Calculated properties

Crystal & System & Functional & Remark & BE(Ga 2p3/2) relative to E$_{vac}$ of the surface prior to adsorption (single-line experimental calibration) [eV] \\
\hline
GaN(10-10), with one F on each top Ga and one H on each top N & surface Ga atom (bonded to 3 N, and to Cl of the adsorbate; 1.6 Å below the adsorbate-free surface's top heavy atom) beside reacted SiMe3Cl (split into C3H9FSi (with F from the slab, with no bond to the surface) and Cl (on Ga)), surface coverage 1.01 nm⁻² & PBEsol ΔSCF on r2SCAN+rVV10 geometries & its lab check passed, but had no case like this; its calibration, in a metal, may not carry over; other products may be lower & 1123.75 \\